Calculated properties

With HSE06+D3, we obtain for H5NCl2 (No. 44) (applied [010]–[001] shear of +5.4%) a nearest-neighbor distance averaged over all atoms of 1.218 Å, a shortest center-to-vertex distance in the N coordination polyhedron of 1.025 Å and a distance from N to its farthest first-shell neighbor of 1.032 Å.
Calculations on Fe2Co3Ni2 (R3m) (on the lattice of Ru2Co3Ni2) with r²SCAN yield a nearest-neighbor distance averaged over all atoms of 2.522 Å and a ⟨d⟩ from the Fe site to its 12 NNs of 2.568 Å.
With GGA-PBEsol, we obtain for Ni3Cd (Pmm2) (on the lattice of Ni3Ag) a nearest-neighbor distance averaged over all atoms of 2.468 Å and a ⟨d⟩ from the Cd site to its 12 NNs of 2.595 Å.
With r²SCAN, we obtain for Co3In2 (No. 123) a nearest-neighbor distance averaged over all atoms of 2.622 Å, a lattice parameter along the a axis of 3.053 Å, a c of 15.39 Å and a ⟨d⟩ from the In site to its 8 NNs of 2.694 Å.
With GGA-PBEsol, we obtain for Zn2Pd6B (No. 225) (lattice fixed to that of Mg2Pd6B) a nearest-neighbor distance averaged over all atoms of 2.225 Å and a ⟨d⟩ from the Zn site to its 12 NNs of 2.832 Å.
Calculations on Ni6AgAuZn4 (No. 139) (lattice fixed to that of Pd6AgAuZn4) with r²SCAN yield a nearest-neighbor distance averaged over all atoms of 2.624 Å and a mean distance between the Ni site and its first-shell neighbors of 2.804 Å.
With r²SCAN, we obtain for La4GeZrO10 (No. 38) (lattice fixed to that of La4HfZrO10) a nearest-neighbor distance averaged over all atoms of 2.124 Å and a ⟨d⟩ from the Ge site to its 6 NNs of 2.012 Å.
With r²SCAN, we obtain for TiCoNi2 (No. 123) (lattice fixed to that of TiNi2Pd) a nearest-neighbor distance averaged over all atoms of 2.605 Å and a ⟨d⟩ from the Co site to its 12 NNs of 2.612 Å.
Calculations on SnPt3Te8 (P-3m1) (+2% biaxial strain in the (0001) plane, other dimensions held) with r²SCAN+D3(BJ) yield a nearest-neighbor distance averaged over all atoms of 2.793 Å, a shortest center-to-vertex distance in the Te coordination polyhedron of 2.723 Å and a distance from Te to its farthest first-shell neighbor of 3.577 Å.
Calculations on Sc2NiGaO6 (No. 146) (lattice fixed to that of Sc2NiAlO6) with r²SCAN yield a nearest-neighbor distance averaged over all atoms of 1.945 Å and a ⟨d⟩ from the Ga site to its 6 NNs of 1.972 Å.
Calculations on AlSH (No. 1) (lattice fixed to that of GaSH) with rev-vdW-DF2 yield a nearest-neighbor distance averaged over all atoms of 1.804 Å and a ⟨d⟩ from the Al site to its 4 NNs of 2.394 Å.
Calculations on Nb6FeSb2 (No. 189) (lattice fixed to that of Zr6FeSb2) with r²SCAN yield a nearest-neighbor distance averaged over all atoms of 2.801 Å and a mean distance between the Nb site and its first-shell neighbors of 3.145 Å.